When the neutral H interstitial (H_{i}) in Mg2PRu2 (No. 12) (simulation box of 30 atoms) is calculated with HSE12s, the N(E) within ~0.4 eV of EF is 0.266 states/eV per atom.

We ran PET-OMat-S (machine-learned potential) on Ni substituting for Au in AcAuAsH (P3m1) (1 in 8) and found that its substitution energy E_sub is -0.29 eV.

When AgAu3Ca2S8Si2 (No. 3) is calculated with r2SCAN meta-GGA (remark: doubtful: the cell and its end members may not have kept one structure), the mixing energy relative to CaAu2SiS4 and CaAg2SiS4 in the I222 structure is 8.214 meV/atom.

When a Cs substitutional on Ba (Cs_{Ba}) in BaC2 (No. 15) (12.5% Cs doping) is calculated with r²SCAN+D3(BJ)-ATM, the net spin magnetization integrated over the cell is 0.997 Bohr magnetons and the maximum atom-resolved spin moment is 0.032 Bohr magnetons.